wurtzite GaN, scandium–vacancy defect pair (Sc_Ga–Va_Ga), charge 0, spin 3/2, about Cs symmetry, nucleus: Ga with 4 N at 1.93 to 1.95 Å, 3.89 Å from the atom with the most spin by HSE => ⁶⁹Ga quadrupolar coupling constant CQ 9.96 MHz, ηQ 0.24, ∫(ρ↑ − ρ↓) dV over the atom's Voronoi cell -0.002 electrons, PAW-sphere s spin population of the atom -0.005 electrons, l = 1 component of the spin population in the atom's PAW sphere -0.009 electrons, d-orbital spin population in the atom's PAW sphere 0.010 electrons
beta-Ga2O3 (C2/m), Ge on Ga's site next to Mg on Ga's site, charge +1, spin 1/2, on the Ga site with 4 O at a mean 1.84 Å and the Ga site with 6 O at a mean 2.00 Å, about C1 symmetry, nucleus: Ga with 4 O at 1.82 to 1.90 Å, 1.9 Å from the atom with the most spin, the lower in isotropic coupling's size of 2 such by HSE => ⁶⁹Ga quadrupolar coupling constant CQ 30.8 MHz, ηQ 0.56, ∫(ρ↑ − ρ↓) dV over the atom's Voronoi cell -0.005 electrons, PAW-sphere s spin population of the atom -0.003 electrons, l = 1 component of the spin population in the atom's PAW sphere -0.007 electrons, d-orbital spin population in the atom's PAW sphere 0.003 electrons